{"formula": "rhombohedral manganese selenide", "sg": "R-3m", "xc": "r2SCAN", "ab-plane effective electron mass [m0]": 0.71}